DFT results

Formula, Space group, Theory, Remark, Result
Sb6SeS5, P1, LDA, -, density of states within about 0.4 eV of the Fermi level 0.134 states/eV per atom
Hf4CO, Cmmm, PBEsol, -, density of states within about 0.4 eV of the Fermi level 0.455 states/eV per atom; energy relative to the I41md order 4.169 meV/atom
MnFePtCo, Imm2, HSE12s, doubtful: it relaxed to a cell whose proportions differ from the given one's by over 8%, density of states within about 0.4 eV of the Fermi level 0.324 states/eV per atom; largest spin moment on one atom 4.470 μB
Ta3CoAu2Zn6, Cmmm, optB86b-vdW, not the ground state, density of states within about 0.4 eV of the Fermi level 0.559 states/eV per atom; spin polarisation near the Fermi level -24.11 %; largest spin moment on one atom 1.161 μB